{"compound": "TiSiC2", "space_group": "P3m1", "method": "PBEsol0", "calculated bandgap energy [eV]": 2.12}
{"compound": "Mg2AsCl", "space_group": "R3m", "system": "biaxially strained by +1.5% in the (0001) plane", "method": "hybrid DFT (HSE06)", "calculated bandgap energy [eV]": 0.67}
{"compound": "indium gallium phosphide In2GaP3", "space_group": "C222_1", "method": "DFT-PBE", "calculated bandgap energy [eV]": 0.72}
{"compound": "titanium vanadium germanide Ti3V2Ge3", "space_group": "P6_3/mcm", "system": "uniaxial strain ∥ [0001]: +0.8%", "method": "DFT (r2SCAN)", "calculated bandgap energy [eV]": 0.00}
{"compound": "gold indium chloride AuInCl4", "space_group": "C2/m", "system": "at p = 0.5 GPa", "method": "GW (G0W0@PBE)", "calculated bandgap energy [eV]": 2.38}
{"compound": "CsNaCl2", "space_group": "R-3m", "system": "+3% biaxial strain in the (0001) plane", "method": "GW (G0W0@PBE)", "calculated bandgap energy [eV]": 7.09}
{"compound": "TaWCN", "space_group": "Pmm2", "method": "WC", "calculated bandgap energy [eV]": 0.00}
{"compound": "B2 MgAg", "space_group": "Pm-3m", "system": "at p = 16 GPa", "measured": "MgAg (Pm-3m) at ambient pressure: band gap 0 eV (metallic, no gap)", "method": "PBE+D3", "calculated bandgap energy [eV]": 0.00}
{"compound": "indium gallium aluminum phosphide InGaAl2P4", "space_group": "Pmm2", "method": "HSE06@PBE", "calculated bandgap energy [eV]": 2.21}
{"compound": "barium aluminum silicide Ba3Al2Si2", "space_group": "Immm", "system": "biaxially strained by +1.5% in the (100) plane", "method": "MS2", "calculated bandgap energy [eV]": 0.00}
{"compound": "indium gallium aluminum oxide In2GaAlO6", "space_group": "Cm", "method": "HSE06+D4", "calculated bandgap energy [eV]": 3.02}
{"compound": "B3 ZnO", "system": "uniaxial strain ∥ [111]: +3%", "measured": "unstrained ZnO (zinc blende, F-43m): band gap 3.27 eV", "method": "GW (G0W0@LDA)", "calculated bandgap energy [eV]": 2.07}
{"compound": "AlB3N4", "space_group": "Imm2", "method": "r²SCAN+D3(BJ)", "calculated bandgap energy [eV]": 2.85}
{"compound": "AlBNAs", "space_group": "R3m", "method": "PBE+SOC", "calculated bandgap energy [eV]": 0.26}
{"compound": "Ba2H3NO6", "space_group": "P-62m", "method": "HSE06@PBE", "calculated bandgap energy [eV]": 4.71}
{"compound": "InAl3Sb2As2", "space_group": "Amm2", "system": "in the GaAl3Sb2As2 lattice", "method": "r²SCAN+D3(BJ)", "calculated bandgap energy [eV]": 0.76}